the relaxation of a second structure type (r2SCAN) predicts that cubic BiIrZr [F-43m] has a calculated KS band gap (ZrBeSi prototype structure) of 0.00 eV.